Calculated properties

| Compound | Space group | Theory | Result |
|---|---|---|---|
| monoclinic Ti2SO2 | C2, monoclinic | SevenNet-l3i5 (machine-learned potential) | highest zone-centre vibration of the computed cell 492.3 cm⁻¹ |
| orthorhombic ZrSnO4 | P2_12_12_1, orthorhombic | r2SCAN | highest zone-centre vibration of the computed cell 762.5 cm⁻¹; energy of mixing from ZrO2 and SnO2 in the Pbca structure 15.35 meV/atom |
| cubic In4Sn4Bi3Sb | P-43m, cubic | PBEsol | highest zone-centre vibration of the computed cell 108.1 cm⁻¹ |
| orthorhombic K3NaAg2Te3 | Amm2, orthorhombic | SevenNet-l3i5 (machine-learned potential) | highest zone-centre vibration of the computed cell 134.6 cm⁻¹ |
| orthorhombic Ba3BrCl5 | Amm2, orthorhombic | r2SCAN+D3(BJ)-ATM | highest zone-centre vibration of the computed cell 213.0 cm⁻¹; energy of mixing from BaBr2 and BaCl2 in the P-62m structure 19.22 meV/atom |
| rhombohedral ZnSeSC2O6F6 | R3, rhombohedral | r2SCAN+D3(BJ) | highest zone-centre vibration of the computed cell 1215 cm⁻¹; energy of mixing from ZnS2C2O6F6 and ZnSe2C2O6F6 in the R-3 structure 1.249 meV/atom |
| KRbSnCl6 | P3m1 | PET-MAD-S 1.6 (machine-learned potential) | highest zone-centre vibration of the computed cell 302.0 cm⁻¹ |
| tetragonal TaP | I4_1md, tetragonal | PBEsol | highest zone-centre vibration of the computed cell 421.1 cm⁻¹ |